DFT results

Q: What does MS0 give for GaAlB3N5 [R3m] (+1.5% biaxial strain in the (0001) plane, other dimensions held)?
A: The theoretical E_gap is 3.26 eV.

Task: estimate the WC result for rhombohedral magnesium hafnate (MgHfO3) [R-3, No. 148].
Answer: formation energy from the elements -3.30 eV atom⁻¹